First-principles data

potassium diiodoaurate (R3̄m, No. 166)
functional: r²SCAN+rVV10
hole effective mass in the ab plane: 3.4 mₑ
hole effective mass along c: 0.90 mₑ

C₄H₆N₂O (Fdd2, No. 43)
functional: r²SCAN+rVV10
b-axis hole effective mass: 2.1 mₑ
hole effective mass along c: 3.5 mₑ
hole effective mass along the a axis: 3.8 mₑ